## Ti$_{15}$Al$_{6}$Bi$_{2}$As (Fmmm)
PBEsol results
Debye temperature (elastic): 441.8 K

## Sr3Ge2O7 (I4/mmm)
rigid-ion Morse (force field) results
Debye temperature (elastic): 507.7 K

## K$_{2}$ZrF$_{4}$Br$_{2}$ (I4/mmm)
PBEsol results
Debye temperature (elastic): 160.0 K

## LuAuAg (I4mm)
r²SCAN results
Debye temperature (elastic): 222.3 K

## KTlCdSnS$_{4}$ (I222)
r²SCAN results
Debye temperature (elastic): 194.4 K

## Ir$_{8}$AgAu (P2/m)
r²SCAN results
Debye temperature (elastic): 345.6 K

## SrPb$_{2}$Te$_{3}$ (P$\bar{3}$m1)
PBEsol results
Debye temperature (elastic): 185.3 K

## Sc$_{4}$SbS$_{3}$ (Pmm2)
r²SCAN results
Debye temperature (elastic): 451.4 K

## ScRe5 (C2/m)
r²SCAN results
Debye temperature (elastic): 361.5 K

## Na$_{2}$BrI (R$\bar{3}$m)
SevenNet-l3i5 (machine-learned potential) results
Debye temperature (elastic): 165.2 K

## RbNa$_{2}$Bi (Pmmn)
MACE-MPA-0 (machine-learned potential) results
Debye temperature (elastic): 139.3 K

## PbSnMgTe$_{3}$ (C2/m), C2 ordering, 57% unlike pairs
MACE-MPA-0 (machine-learned potential) results
Debye temperature (elastic): 189.7 K